{"formula": "Se3Te", "sg": "P3121", "case": "H in an interstitial position", "xc": "r2SCAN+rVV10, against HSE06's band edges", "defect's donor level, below the conduction-band bottom [eV]": 0.48, "defect's acceptor level, above the valence-band top [eV]": 0.70, "defect's deepest level, from the nearer band edge [eV]": 0.48, "formation energy of interstitial H⁺ at the valence-band top [eV]": 0.84}
{"formula": "Al3InSb4", "sg": "Pmc21", "case": "H in an interstitial position", "xc": "r2SCAN, against HSE06's band edges", "defect's donor level, below the conduction-band bottom [eV]": 0.95, "defect's acceptor level, above the valence-band top [eV]": 0.36, "defect's deepest level, from the nearer band edge [eV]": 0.36, "formation energy of interstitial H⁺ at the valence-band top [eV]": 1.52}
{"formula": "As4Cu4S3SeSi4", "sg": "Cm", "case": "H in an interstitial position", "xc": "r2SCAN, against HSE06's band edges", "defect's donor level, below the conduction-band bottom [eV]": 0.82, "defect's acceptor level, above the valence-band top [eV]": 0.39, "formation energy of interstitial H⁺ at the valence-band top [eV]": 1.40}
{"formula": "Al2BeN4Si", "sg": "Pc", "case": "Cl in an interstitial position", "xc": "r2SCAN, against HSE06's band edges", "defect's donor level, below the conduction-band bottom [eV]": 2.75, "defect's acceptor level, above the valence-band top [eV]": 3.67, "defect's deepest level, from the nearer band edge [eV]": 2.75}